R8 Si (R-3): theory against experiment

### Bulk modulus
| source | value | notes |
|---|---|---|
| PET-OMAD-S (machine-learned potential) | 82.41 GPa | calculated |
| DFT-r2SCAN | 87.02 GPa | calculated |
| CHGNet 0.3.0 (machine-learned potential) | 32.94 GPa | calculated |
| GFN1-xTB (tight binding) | 71.99 GPa | calculated |
| SCC-DFTB (tight binding) | 100.1 GPa | calculated |
| vdW-DF-C09 | 81.97 GPa | calculated |
| r²SCAN+rVV10 | 88.89 GPa | calculated |
| WC | 86.66 GPa | calculated |
| DFT (LDA) | 88.88 GPa | calculated |
| Tersoff (force field) | 91.1 GPa | calculated |
| DFT-PBEsol | 86.12 GPa | calculated |
| PW91 | 80.52 GPa | calculated |
| PET-MAD-S 1.6 (machine-learned potential) | 81.3 GPa | calculated |
| DFT-PBE | 80.13 GPa | calculated |
| measured | 108 GPa | Si-XII (r8), pressure derivative fixed at 5, compression |